Simulation summary

When the O in-diffusion saddle point at the (10-11)-oriented Ru surface (adsorbed O at 10.6 nm⁻² (7/cell), least-bound atom only, rest left on the surface, connecting its best site in the top 2.15 Å with its best site 2.15–4.3 Å into the slab) is calculated with rev-vdW-DF2, the lower of the two O vibrational frequencies perpendicular to the path (host atoms fixed) is 698 cm-1 and the frozen-host vibration frequency of the oxygen atom for the harder of its two modes transverse to the path is 746 cm-1. When one additional O atom incorporated in an amorphous Ti38B25N37 matrix (one cell, ground-state site, nearby Ti at 1.93, 2.04 and 2.08 Å) is calculated with r²SCAN (remark: a most stable site has a host atom moved to another place, and a lower one may have been missed; a learned potential made the glass), the O vibrational frequency (frozen host, lowest of three modes) is 346 cm-1, the partial-Hessian vibrational frequency (only the O atom displaced, middle of three modes) is 355 cm-1 and the oxygen vibrational wavenumber in the fixed host (highest of three modes) is 432 cm-1.